{"formula": "GaSeCl", "sg": "#58", "xc": "r²SCAN+rVV10", "E_f [eV per atom]": -1.04}